First-principles data

monoclinic Pt3Pd7 intermetallic [C2/m, no. 12] by LDA → DOS within ~0.2 eV of E_F 1.957 states/eV per atom